Computed values

When monoclinic AlGaAu3La in No. 10 is calculated with PBE, the formation energy per atom is -0.62 eV/atom.